Calculated properties

| crystal | case | method | result |
|---|---|---|---|
| Pb3GeSSe7 | sheet, on the lattice of Sn3GeSSe7 | DFT-PBE | density of states within about 0.2 eV of the Fermi energy 0.339 states/eV per atom |
| h-TiAl2 | uniaxially strained by -1% along [010] | PET-OMAD-S (machine-learned potential) | strain energy 0.743 meV atom⁻¹; applied uniaxial stress (σ > 0 for tension) -1.461 GPa |